According to HSE06, LiZrRhSi (F-43m, No. 216) has an elastic constant C44 of 106.6 GPa, a Poisson's ratio (Hill average) of 0.281, a longitudinal speed of sound in a polycrystal of 6.391 km/s, a transverse speed of sound in a polycrystal of 3.524 km/s and an elastic Debye temperature of 480.4 K.
At the PET-MAD-S 1.6 (machine-learned potential) level, YScTe (P4/nmm) shows an elastic constant C44 of 33.32 GPa, a Poisson's ratio (Hill average) of 0.344, a longitudinal speed of sound in a polycrystal of 4.154 km/s, a transverse speed of sound in a polycrystal of 2.027 km/s and an elastic Debye temperature of 231.3 K.
At the PET-OMat-S (machine-learned potential) level, Be$_{2}$Zn$_{2}$STe$_{3}$ (R3m, No. 160) shows an elastic constant C44 of 27.91 GPa, a Poisson's ratio (Hill average) of 0.252, a longitudinal speed of sound in a polycrystal of 4.388 km/s, a transverse speed of sound in a polycrystal of 2.527 km/s and an elastic Debye temperature of 290.8 K.
At the PET-MAD-S 1.6 (machine-learned potential) level, LiTaF6 (P42/mcm) shows an elastic constant C44 of 8.67 GPa, a Poisson's ratio (Hill average) of 0.354, a longitudinal speed of sound in a polycrystal of 3.148 km/s, a transverse speed of sound in a polycrystal of 1.498 km/s and an elastic Debye temperature of 219.0 K.
According to SevenNet-0 (machine-learned potential), Hf$_{2}$CAs (P6$_{3}$/mmc, No. 194) has an elastic constant C44 of 96.29 GPa, a Poisson's ratio (Hill average) of 0.310, a longitudinal speed of sound in a polycrystal of 4.763 km/s, a transverse speed of sound in a polycrystal of 2.499 km/s and an elastic Debye temperature of 331.1 K.
According to PET-MAD-S 1.6 (machine-learned potential), Ge$_{4}$SSe$_{2}$Te (R3m, No. 160) has an elastic constant C44 of 33.77 GPa, a Poisson's ratio (Hill average) of 0.215, a longitudinal speed of sound in a polycrystal of 3.426 km/s, a transverse speed of sound in a polycrystal of 2.064 km/s and an elastic Debye temperature of 235.2 K.
According to r²SCAN, Ga$_{6}$NP$_{4}$As (P3m1, No. 156) has an elastic constant C44 of 49.38 GPa, a Poisson's ratio (Hill average) of 0.261, a Vickers hardness (empirical estimate) of 7.776 GPa, a longitudinal speed of sound in a polycrystal of 5.910 km/s, a transverse speed of sound in a polycrystal of 3.361 km/s and an elastic Debye temperature of 415.7 K.
According to EAM (force field), FeCo9Pt2 (P3m1) has an elastic constant C44 of 61.37 GPa, a Poisson's ratio (Hill average) of 0.366, a longitudinal speed of sound in a polycrystal of 4.776 km/s, a transverse speed of sound in a polycrystal of 2.192 km/s and an elastic Debye temperature of 324.0 K.
At the BEEF-vdW level, NaIn$_{3}$As$_{2}$S$_{2}$ (P-4m2, No. 115) (remark: doubtful: the result may have an error that comes from the set-up or the analysis) shows an elastic constant C44 of 19.67 GPa.
According to PET-OMat-S (machine-learned potential), Hf4InC2As (P-6m2) has an elastic constant C44 of 96.05 GPa, a Poisson's ratio (Hill average) of 0.235, a longitudinal speed of sound in a polycrystal of 4.808 km/s, a transverse speed of sound in a polycrystal of 2.829 km/s and an elastic Debye temperature of 364.0 K.
According to PET-OMat-S (machine-learned potential), BeFe$_{2}$Si (P4/mmm, No. 123) has an elastic constant C44 of 130.0 GPa, a Poisson's ratio (Hill average) of 0.276, a longitudinal speed of sound in a polycrystal of 7.346 km/s, a transverse speed of sound in a polycrystal of 4.085 km/s and an elastic Debye temperature of 633.8 K.
At the PET-MAD-S 1.6+D3(BJ) (machine-learned potential) level, C$_{5}$N$_{4}$ (R3c, No. 161) shows an elastic constant C44 of 7.33 GPa and a Poisson's ratio (Hill average) of 0.074.
At the PET-OMAD-S (machine-learned potential) level, In4NPAs2 (P3m1) shows an elastic constant C44 of 23.58 GPa, a Poisson's ratio (Hill average) of 0.316, a Vickers hardness (empirical estimate) of 4.103 GPa, a longitudinal speed of sound in a polycrystal of 4.241 km/s, a transverse speed of sound in a polycrystal of 2.198 km/s and an elastic Debye temperature of 253.4 K.
At the MACE-MPA-0 (machine-learned potential) level, La$_{2}$Cu$_{4}$P$_{3}$ (I-4m2, No. 119) (fixed La$_{2}$Pd$_{4}$P$_{3}$ cell) shows an elastic constant C44 of 4.71 GPa and a Poisson's ratio (Hill average) of 0.368.
At the rVV10 level, ZrPt$_{2}$S$_{3}$Se$_{3}$ (P3m1, No. 156) shows an elastic constant C44 of 20.78 GPa and a Poisson's ratio (Hill average) of 0.231.
According to EAM (force field), Mo$_{7}$Pt (P4/mmm, No. 123) has an elastic constant C44 of 103.5 GPa, a Poisson's ratio (Hill average) of 0.310, a longitudinal speed of sound in a polycrystal of 5.883 km/s, a transverse speed of sound in a polycrystal of 3.085 km/s and an elastic Debye temperature of 410.5 K.
According to PET-OMAD-S (machine-learned potential), TiZnCu (P6/mmm, No. 191) has an elastic constant C44 of 40.49 GPa, a Poisson's ratio (Hill average) of 0.291, a longitudinal speed of sound in a polycrystal of 5.267 km/s, a transverse speed of sound in a polycrystal of 2.860 km/s and an elastic Debye temperature of 398.6 K.
According to MACE-MPA-0 (machine-learned potential), InGaB$_{2}$N$_{4}$ (P3m1, No. 156) has an elastic constant C44 of 39.53 GPa, a Poisson's ratio (Hill average) of 0.358, a Vickers hardness (empirical estimate) of 10.37 GPa, a longitudinal speed of sound in a polycrystal of 7.308 km/s, a transverse speed of sound in a polycrystal of 3.441 km/s and an elastic Debye temperature of 546.6 K.
At the MACE-MPA-0 (machine-learned potential) level, AuNi2InSn4 (P-3m1) shows an elastic constant C44 of 33.60 GPa, a Poisson's ratio (Hill average) of 0.323, a longitudinal speed of sound in a polycrystal of 3.624 km/s, a transverse speed of sound in a polycrystal of 1.852 km/s and an elastic Debye temperature of 222.2 K.
According to PET-OMat-S (machine-learned potential), Li$_{2}$Cd$_{2}$PSb (R3m, No. 160) has an elastic constant C44 of 24.39 GPa, a Poisson's ratio (Hill average) of 0.249, a longitudinal speed of sound in a polycrystal of 3.906 km/s, a transverse speed of sound in a polycrystal of 2.258 km/s and an elastic Debye temperature of 265.0 K.
According to EAM (force field), CoAg$_{2}$Cu$_{2}$ (I4/mmm, No. 139) has an elastic constant C44 of 60.18 GPa, a Poisson's ratio (Hill average) of 0.361, a longitudinal speed of sound in a polycrystal of 4.226 km/s, a transverse speed of sound in a polycrystal of 1.970 km/s and an elastic Debye temperature of 272.7 K.
At the SevenNet-0 (machine-learned potential) level, Zn2SiSe4 (I-42d) shows an elastic constant C44 of 16.83 GPa, a Poisson's ratio (Hill average) of 0.320, a longitudinal speed of sound in a polycrystal of 3.309 km/s, a transverse speed of sound in a polycrystal of 1.701 km/s and an elastic Debye temperature of 195.7 K.
At the PET-OMat-S (machine-learned potential) level, Ta$_{2}$W$_{7}$ (P-3m1, No. 164) shows an elastic constant C44 of 118.1 GPa, a Poisson's ratio (Hill average) of 0.318, a longitudinal speed of sound in a polycrystal of 4.783 km/s, a transverse speed of sound in a polycrystal of 2.470 km/s and an elastic Debye temperature of 323.2 K.
According to MACE-MPA-0 (machine-learned potential), Hf$_{2}$ScN (P6$_{3}$/mmc, No. 194) has an elastic constant C44 of 49.88 GPa, a Poisson's ratio (Hill average) of 0.255, a longitudinal speed of sound in a polycrystal of 4.637 km/s, a transverse speed of sound in a polycrystal of 2.659 km/s and an elastic Debye temperature of 339.4 K.